According to r2SCAN+rVV10, the reaction [C2H5S]* + MoO2Cl2 → Cl* + [C2H5S]MoO2Cl at a full inhibitor layer of ethanethiol (bound by EtSH + OH* → C2H5S* + H2O; 4.5 per nm²) on amorphous Al2O3 with 7.2 OH per nm² (1.11 nm² cell) (remark: one patch of a glass that a learned potential made; the slab has a lower form) has a Bader charge of the reacting Al atom at the transition state of 2.56 e, a Bader charge of the reacting S atom at the transition state of -0.51 e, a Bader charge of the reacting Mo atom at the transition state of 2.39 e and a Bader charge of the reacting Cl atom at the transition state of -0.74 e. At the r2SCAN+rVV10 level, the ligand transfer F* + Zn(CH3)2 → CH3* + ZnF(CH3), which hands CH3 to a top Al atom (originally bonded to 6 F) on α-AlF3(01-12) at its sixfold site (1.92 nm² cell) (remark: the saddle may be that of another motion) shows a Bader charge of the reacting Al atom at the transition state of 2.63 e, a Bader charge of the reacting F atom at the transition state of -0.81 e, a Bader charge of the reacting Zn atom at the transition state of 1.01 e and a Bader charge of the reacting C atom at the transition state of -0.83 e. According to r2SCAN+rVV10, the reaction SiH4(g) → SiH3* + H* (dissociative adsorption; SiH3 goes to the N atom and H to the Al atom) at two bonded surface atoms (bare Al and bare N) on clean AlN(10-10) surface (lateral cell area of 1.23 nm²) has a Bader charge of the reacting Al atom at the transition state of 2.48 e, a Bader charge of the reacting N atom at the transition state of -2.40 e, a Bader charge of the reacting Si atom at the transition state of 2.77 e and a Bader charge of the reacting H atom at the transition state of -0.80 e. According to r2SCAN+rVV10, the reaction O-AlMe2* + H2O → O-AlMe(OH)* + CH4 (co-reactant's ligand exchange; following O-H* + AlMe3 → O-AlMe2* + CH4; the grafted Al is bonded to one O and one OH of the surface) on α-cristobalite SiO2(101) with 4.9 single silanols per nm² (1.63 nm² cell) has a Bader charge of the reacting Al atom at the transition state of 2.50 e and a Bader charge of the reacting C atom at the transition state of -0.66 e.